Calculated properties

self-supporting (110)-cut sheet of tetragonal anatase (I41/amd) TiO2 made up of 12 layers of cations, 1 H2O adsorbed on each surface per 25 Å² cell by HSE06 on r²SCAN+rVV10 geometries (remark: not checked against measurements; these methods wrongly put other TiO2 phases below rutile) → energy relative to the bulk rutile (P42/mnm) phase and free H2O at 0 K -4.1 meV per cation, energy of the crystal that it was cut from relative to the bulk rutile (P42/mnm) phase -91.7 meV per cation